DFT results

HSE06 gives a (11-20)-oriented PdTe surface in R3m (5.5 Å thick) (remark: doubtful: it includes the strain energy of another functional's geometry) a surface energy of 0.4 J/m².

r2SCAN+rVV10 predicts that a (100)-oriented Y3Sn7 surface in Cmmm (6.5 Å thick) (remark: doubtful: the cells may differ in a second way, such as a distortion that only some of them made, so their differences needn't come from the stated change) has a surface energy of 1.1 J/m².

rev-vdW-DF2 gives a (001)-oriented Nb2Pt3 surface in Immm (7.1 Å thick) (remark: doubtful: it includes the strain energy of another functional's geometry) a surface energy of 2.8 J/m².

HSE06 gives a (11-20)-oriented LiN3 surface in R-3m (6.5 Å thick) a surface energy of 0.1 J/m².

optB88-vdW predicts that the (100) surface of Ru3Rh in Imm2 (8.1 Å film) (remark: doubtful: it includes the strain energy of another functional's geometry) has a surface energy of 3.4 J/m².

r2SCAN predicts that a (100)-oriented ordered W0.25Mo0.75C surface in Pmn21 (7.2 Å thick) has a surface energy of 3.7 J/m².

SevenNet-l3i5 (machine-learned potential) predicts that a (11-20)-oriented BaPtTeO6 surface in P312 (10.5 Å thick) (remark: doubtful: the cells may differ in a second way, such as a distortion that only some of them made, so their differences needn't come from the stated change) has a surface energy of 0.9 J/m².

PET-OMAD-S (machine-learned potential) predicts that a (10-10)-oriented TiNb2Ru3 surface in P-3m1 (11.4 Å thick) has a surface energy of 2.3 J/m².

HSE06 predicts that a (0001)-oriented Zr3NO surface in R-3 (5.2 Å thick) (remark: doubtful: it includes the strain energy of another functional's geometry) has a surface energy of 1.7 J/m².

r2SCAN gives a (10-10)-oriented Ti3Ir2NiGa3 surface in P-62m (12.3 Å thick) a surface energy of 2.5 J/m².

r2SCAN gives the (001) surface of Mg3Pd3Ga2 in Cmcm (13.1 Å film) a surface energy of 1.1 J/m².

LDA gives a (100)-oriented Cs2GeF2Cl4 surface in I4/mmm (10.5 Å thick) (remark: doubtful: it includes the strain energy of another functional's geometry) a surface energy of 0.2 J/m².

PBEsol gives a (10-10)-oriented Sc3NiAl5 surface in P-62m (11.6 Å thick) a surface energy of 1.6 J/m².

r2SCAN predicts that a (100)-oriented V5Mo surface in C2/m (11.0 Å thick) has a surface energy of 3.0 J/m².

r2SCAN predicts that a (100)-oriented ordered Mg0.5Hg0.5Te surface in Pmn21 (6.9 Å thick) has a surface energy of 0.3 J/m².

PBEsol gives a (010)-oriented RbGeF2Cl surface in P21/m (15.0 Å thick) a surface energy of 0.1 J/m².